Computed values

## gaseous FeCpCl, name: chloro(cyclopentadienyl)iron
CCSD(T)//ωB97X-D3(BJ) results
remark: not checked against measurements
VIE: 8.42 eV
vertical electron affinity (VEA): 1.13 eV
adiabatic electron affinity: 1.16 eV
anion VDE: 1.20 eV

## gaseous Hf(SiH3)(NMe2)3, name: tris(dimethylamido)(silyl)hafnium
B2GP-PLYP-D3(BJ)//ωB97X-D3(BJ) results
remark: not checked against measurements
VIE: 8.19 eV
adiabatic ionization potential: 7.40 eV

## gaseous NbCl5(NH3), name: amminepentachloroniobium
CCSD(T)//ωB97X-D3(BJ) results
remark: not checked against measurements
VIE: 10.54 eV
adiabatic ionization potential: 9.76 eV
vertical electron affinity (VEA): 2.58 eV
adiabatic electron affinity: 2.94 eV
anion VDE: 3.14 eV

## gaseous Sb(SMe)3, name: tris(methanethiolato)antimony
ωB97M-V//ωB97X-D3(BJ) results
remark: not checked against measurements
VIE: 8.45 eV
adiabatic ionization potential: 8.01 eV
adiabatic electron affinity: 0.75 eV
anion VDE: 2.10 eV

## gaseous WOCl4(thf), name: tetrachlorooxo(tetrahydrofuran)tungsten
B2GP-PLYP-D3(BJ)//ωB97X-D3(BJ) results
remark: not checked against measurements
VIE: 10.65 eV
adiabatic ionization potential: 9.47 eV
vertical electron affinity (VEA): 2.78 eV
adiabatic electron affinity: 3.07 eV
anion VDE: 3.24 eV

## gaseous Mg(iPr)2, name: diisopropylmagnesium
r2SCAN-D4//ωB97X-D3(BJ) results
remark: not checked against measurements
VIE: 7.07 eV
adiabatic ionization potential: 6.69 eV
adiabatic electron affinity: 0.45 eV
anion VDE: 0.82 eV

## gaseous SbCl3(NHMe2), name: trichloro(dimethylamine)antimony
PBE0-D3(BJ)//ωB97X-D3(BJ) results
remark: not checked against measurements
VIE: 9.05 eV
ionization energy (adiabatic, cation in loosely held pieces): 8.00 eV
vertical electron affinity (VEA): 0.15 eV
adiabatic electron affinity: 1.62 eV
anion VDE: 3.33 eV

## gaseous AlCl2(OSiMe3), name: dichloro(trimethylsiloxo)aluminium
CCSD(T)//ωB97X-D3(BJ) results
remark: not checked against measurements
VIE: 10.61 eV
adiabatic ionization potential: 9.43 eV
adiabatic electron affinity: 1.04 eV
anion VDE: 2.48 eV

## gaseous NbCl4(OSiMe3), name: tetrachloro(trimethylsiloxo)niobium
ωB97M-V//ωB97X-D3(BJ) results
remark: not checked against measurements
VIE: 10.56 eV
adiabatic ionization potential: 9.47 eV
vertical electron affinity (VEA): 2.57 eV
adiabatic electron affinity: 3.01 eV
anion VDE: 3.33 eV

## gaseous TeCl(NHtBu), name: (tert-butylamido)chlorotellurium
ωB97M-V//ωB97X-D3(BJ) results
remark: not checked against measurements
VIE: 8.24 eV
vertical electron affinity (VEA): 0.11 eV
adiabatic electron affinity: 1.47 eV

## gaseous Ni(CO)(PF3), name: carbonyl(trifluorophosphine)nickel
ωB97M-V//ωB97X-D3(BJ) results
remark: not checked against measurements; unsure, as CCSD(T) disagrees; the double hybrid and the other functionals disagree
VIE: 7.88 eV
adiabatic ionization potential: 7.19 eV

## gaseous BMe2(CH2Ph), name: (benzyl)dimethylborane
B2GP-PLYP-D3(BJ)//ωB97X-D3(BJ) results
VIE: 8.57 eV
adiabatic ionization potential: 8.29 eV

## gaseous SiBr(NMe2)2, name: bromobis(dimethylamido)silicon
CCSD(T)//ωB97X-D3(BJ) results
remark: not checked against measurements
VIE: 7.06 eV
adiabatic ionization potential: 5.73 eV
vertical electron affinity (VEA): 0.83 eV
adiabatic electron affinity: 1.81 eV
anion VDE: 2.80 eV

## gaseous PPhCl2, name: dichloro(phenyl)phosphine
CCSD(T)//ωB97X-D3(BJ) results
remark: not checked against measurements
VIE: 9.55 eV
adiabatic ionization potential: 8.68 eV
vertical electron affinity (VEA): 0.03 eV
adiabatic electron affinity: 1.09 eV
anion VDE: 3.50 eV

## gaseous Mg(NH2)(NHtBu), name: amido(tert-butylamido)magnesium
PBE0-D3(BJ)//ωB97X-D3(BJ) results
remark: not checked against measurements
VIE: 7.54 eV
adiabatic ionization potential: 7.32 eV
adiabatic electron affinity: 0.34 eV
anion VDE: 0.93 eV

## gaseous SnF4(PH3), name: tetrafluoro(phosphine)tin
CCSD(T)//ωB97X-D3(BJ) results
remark: not checked against measurements
VIE: 12.11 eV
ionization energy (adiabatic, cation in loosely held pieces): 9.94 eV
vertical electron affinity (VEA): 0.62 eV
electron affinity (adiabatic, anion in loosely held pieces): 2.00 eV
vertical detachment energy of the anion (weakly bound fragments): 4.15 eV

## gaseous Mg(OH)(OtBu), name: (tert-butoxo)(hydroxo)magnesium
CCSD(T)//ωB97X-D3(BJ) results
remark: not checked against measurements
VIE: 9.46 eV
adiabatic ionization potential: 8.96 eV
adiabatic electron affinity: 0.38 eV
anion VDE: 1.21 eV

## gaseous YCp2Br, name: bromobis(cyclopentadienyl)yttrium
PBE0-D3(BJ)//ωB97X-D3(BJ) results
remark: not checked against measurements
VIE: 8.08 eV
adiabatic ionization potential: 7.96 eV
vertical electron affinity (VEA): 0.45 eV
adiabatic electron affinity: 0.60 eV
anion VDE: 0.62 eV

## gaseous Fe(cod), name: (1,5-cyclooctadiene)iron
r2SCAN-D4//ωB97X-D3(BJ) results
remark: not checked against measurements
VIE: 5.64 eV
adiabatic ionization potential: 5.58 eV

## gaseous CrO2(OH)(OtBu), name: (tert-butoxo)(hydroxo)dioxochromium
PBE0-D3(BJ)//ωB97X-D3(BJ) results
remark: not checked against measurements; the double hybrid and the other functionals disagree
VIE: 10.31 eV
vertical electron affinity (VEA): 1.84 eV
adiabatic electron affinity: 2.70 eV
anion VDE: 3.62 eV